First-principles data

Compound, Space group, Functional, Result
Ti₂Pd₆Cu, #69, r2SCAN, ρλ figure of merit along the worst transport axis 31.3 ×10⁻¹⁶ Ω m²
CuSnIrS₄, #74, r2SCAN, "mh* along b 0.35 mₑ; m*h,∥c 2.3 mₑ; a-axis hole effective mass 3.9 mₑ"
CaIn₄Ga₂, #125, r2SCAN, Ca 3d projected DOS at the Fermi level (states/eV per Ca atom) 0.36; In 5s projected DOS at the Fermi level (states/eV per In atom) 0.082; In 5p projected DOS at the Fermi level (states/eV per In atom) 0.20; Ga 4s projected DOS at the Fermi level (states/eV per Ga atom) 0.042; Ga 4p projected DOS at the Fermi level (states/eV per Ga atom) 0.20
Tl₃MnV₂F₉, #164, r2SCAN+U, mean Bader atomic volume of thallium 25.2 Å³; mean Bader atomic volume of manganese 9.6 Å³; mean Bader atomic volume of vanadium 10.0 Å³; mean Bader atomic volume of fluorine 13.1 Å³
Sr₄In₂Ga, #166, r2SCAN, net magnetization 0.1 μ_B/atom
HfNbC₂, #123, r2SCAN, ρλ figure of merit along the worst transport axis 11.0 ×10⁻¹⁶ Ω m²
PaVO4F, C2/m, r2SCAN, electron effective mass along a direction 12° from [10−1] 2.8 mₑ; electron effective mass along a direction 7° from [101] 11 mₑ; electron effective mass along the b axis 12 mₑ
ScGaAl2O6, C2/c, r2SCAN, mean Bader effective charge QB of Sc 2.12 e; mean Bader effective charge QB of Ga 2.03 e; mean Bader effective charge QB of Al 2.56 e; mean Bader effective charge QB of O -1.55 e